Calculated properties

## hydroxylated α-cristobalite SiO2(101) (single silanols, 4.9 OH/nm²), band of the bend of OH bonded to Si (mixed with the rock of CH3 bonded to N; the higher in wavenumber of 2 such; one mode per cell) at the reacting site before the step O-Hf(C5H5)(NMe2)2* → O-HfH(C5H5)(NMe2)* + MeN=CH2 (earlier: HfCp(NMe2)3 binds at O-H and loses NMe2 as HNMe2), 1.6 nm² cell
r2SCAN+rVV10 results
proportion of the band due to the named motion: 48 %

## adsorbate-free Si(001)-(2x1), band of the antisymmetric Si-C stretch of C bonded to four Si (mixed with the motion of the slab's own bonds; twist of SiH2 bonded to C and Si; one mode per cell) at the reacting site after the step Si2H6(g) → Si2H5* + H* (at the two atoms of one dimer (bare Si and bare C)), 2.4 nm² cell
r2SCAN+rVV10 results
remark: the product may have lower forms; less sure, as it couples to atoms that were held
proportion of the band due to the named motion: 29 %